DFT results

Sc2InN3 (space group P-3m1), +1% uniaxial strain along [0001], other dimensions held; GGA-PBEsol; strain energy 1.266 meV per atom; uniaxial normal stress (compression negative) 3.797 GPa
beryllium telluride (BeTe) (space group F-43m, no. 216), -2.25% strain applied along the [110] axis; GGA-PBEsol; strain energy 4.033 meV per atom; uniaxial normal stress (compression negative) -2.501 GPa
Al6Si5 (space group R-3c), -2.4% biaxial strain in the (0001) plane; WC; strain energy 11.09 meV per atom; direction-averaged in-plane stress σip (positive for tension) -3.935 GPa
aluminum arsenide (AlAs), under biaxial strain of +0.75% in the (110) plane; LDA; strain energy 1.177 meV per atom; direction-averaged in-plane stress σip (positive for tension) 1.142 GPa
MnP-type PdSi (space group Pnma, no. 62), under biaxial strain of -2.4% in the (100) plane; HSE06 (remark: doubtful); strain energy 16.97 meV per atom
Al₄P₃As (space group P-4m2, no. 115), ε_biax = +2% in the (001) plane, all other strains zero; r²SCAN; strain energy 9.952 meV per atom; direction-averaged in-plane stress σip (positive for tension) 3.645 GPa
potassium lanthanum titanium oxide (KLaTi₂O₆) (space group C2/m, no. 12), -2% strain applied along the [010] axis; r²SCAN; strain energy 3.368 meV per atom; uniaxial normal stress (compression negative) -3.201 GPa
zinc gallium aluminum oxide (Zn₂Ga₃AlO₈) (space group R-3m, no. 166), under biaxial strain of -1.5% in the (0001) plane; SevenNet-l3i5 (machine-learned potential); strain energy 5.459 meV per atom; direction-averaged in-plane stress σip (positive for tension) -5.650 GPa